AlTlHgSeTe₃ (P1) by rev-vdW-DF2 -> enthalpy of formation -0.36 eV atom⁻¹
V6GeSi (Pm-3) by PBEsol -> enthalpy of formation -0.46 eV atom⁻¹
AuIn2 (Fm-3m) by SevenNet-0 (machine-learned potential) -> enthalpy of formation -0.25 eV atom⁻¹ [lab value: formation enthalpy = -18 kcal/mol (298.15 K)]
Mg₂Li₂SbP (P4mm) by HSE06 -> enthalpy of formation -0.62 eV atom⁻¹
Mg₄ZnCd₃Al₄ intermetallic (P-43m) by LDA (remark: doubtful: it includes the strain energy of another functional's geometry) -> enthalpy of formation 0.08 eV atom⁻¹
Zn₃MgS₃Te (P3m1) by BEEF-vdW -> enthalpy of formation -0.88 eV atom⁻¹
PdRhCo₃ intermetallic (Cmmm) by BEEF-vdW (remark: doubtful: it includes the strain energy of another functional's geometry) -> enthalpy of formation 0.10 eV atom⁻¹
ReSTe (F-43m) by PET-OMat-S (machine-learned potential) -> enthalpy of formation -0.41 eV atom⁻¹
Zr₄PdAg intermetallic (Cmmm) by r2SCAN+SOC -> enthalpy of formation -0.30 eV atom⁻¹
sodium lithium strontium selenide (Na₃LiSr₂Se₄) (Cm) by r2SCAN+rVV10 -> enthalpy of formation -1.70 eV atom⁻¹
VTi₃CN₃ (R3m) by r²SCAN -> enthalpy of formation -1.58 eV atom⁻¹
SnCu₂STe₂ (Cmc2₁) by r²SCAN -> enthalpy of formation -0.22 eV atom⁻¹